Simulation summary

Formula	Space group	Case	Theory	Remark	Result
CoSi2	No. 225	random substitution of silicon by indium, 4% of Si sites, equivalent to 2.9 per 100 total lattice sites	r2SCAN on PBEsol geometries	-	rough share of the projected density of states at the Fermi level (on Co) 76 %; rough share of the projected density of states at the Fermi level (on Si) 20 %; rough share of the projected density of states at the Fermi level (on In) 4 %
Ru	No. 194	random substitution of ruthenium by antimony, defect-to-lattice-site ratio 12.0:100	r2SCAN on PBEsol geometries	-	rough share of the projected density of states at the Fermi level (on Ru) 98 %; rough share of the projected density of states at the Fermi level (on Sb) 2 %
a-Ru36Al54C10	-	melt-quench model	r2SCAN on PBEsol geometries	some light atoms bonded to each other; not fully relaxed; a learned potential made the glass	rough share of the projected density of states at the Fermi level (on Ru) 88 %; rough share of the projected density of states at the Fermi level (on Al) 9 %; rough share of the projected density of states at the Fermi level (on C) 3 %
Al3Sc	Pm-3m	randomly placed Ti atoms on Sc sites, 12.0 per 100 lattice sites, or 48% of the Sc sites	r2SCAN on PBEsol geometries	-	rough share of the projected density of states at the Fermi level (on Sc) 26 %; rough share of the projected density of states at the Fermi level (on Al) 23 %; rough share of the projected density of states at the Fermi level (on Ti) 52 %